Simulation summary

## trigonal ZnCd₂F₆ (P3̄m1, trigonal)
WC results
computed E_gap: 2.8 eV

## orthorhombic CuCaOS (Pmmm, orthorhombic), at 5 GPa
PBE results
average volume per atom: 16 Å^3/atom

## cubic perovskite TaSrO₃ (Pm3̄m, cubic)
rev-vdW-DF2 results
average volume per atom: 13 Å^3/atom

## Li7SbO6 (R3), +2.4% shear strain between [1-100] and [11-20]
RPBE results
conduction-band effective mass: 0.67 m_0

## orthorhombic Nb₂AsP (Imm2, orthorhombic), +1% biaxial strain in the (100) plane
MACE-MPA-0 (machine-learned potential) results
average volume per atom: 17 Å^3/atom

## orthorhombic NiCoFeMn (Pmmm, orthorhombic), on the lattice of MnFePtNi
PBE results
electronic density of states near the Fermi level (within about 0.2 eV): 1.207 states/eV per atom
spin polarisation in the vicinity of the Fermi level: -55.72 %
maximum spin magnetic moment on a single atom: 3.290 μ_B

## CdCu3SnSiO8 (R3m), -3% biaxial strain in the (0001) plane
PBE results
net magnetization: 0.2 Bohr magnetons per atom

## layered perovskite MnRb₂F₄, +0.75% biaxial strain in the (001) plane
PET-OMat-S (machine-learned potential) results
E_strained − E_unstrained: 0.472 meV atom⁻¹
mean in-plane stress (negative in compression): 0.532 GPa

## tetragonal In₂KCSb (P4mm, tetragonal), -1.5% biaxial strain in the (001) plane
LDA results
remark: doubtful
electronic density of states near the Fermi level (within about 0.2 eV): 0.330 states/eV per atom

## tetragonal Pb₂SbVO₆ (P4/mmm, tetragonal)
PBEsol results
net magnetization: 0.2 Bohr magnetons per atom

## InGaScAlO6 (Cm), +3% uniaxial strain along [010]
PBEsol results
average volume per atom: 11 Å^3/atom

## rhombohedral Si₇C₃Ge₄ (R3m, rhombohedral)
PBE results
length of lattice vector a: 3.566 Å
c lattice constant: 62.83 Å
crystal density: 3.767 g cm⁻³
mean nearest-neighbor separation: 2.111 Å
shortest Ge–neighbor distance in the first coordination shell: 2.293 Å
maximum first-shell bond length around germanium: 2.400 Å